## rhombohedral CaHf2O2 (No. 166)
r2SCAN results
average volume per atom: 14.5 Å³ per atom

## tetragonal Rb4NbSbCl12 (No. 123)
r2SCAN+rVV10 results
magnetization M: 0.00 μB/atom

## cubic Na2PtHg (No. 225)
r2SCAN results
average volume per atom: 20.4 Å³ per atom

## CoO(OH) (R3m)
r2SCAN results
shear modulus μ: 66 GPa
Young modulus: 173 GPa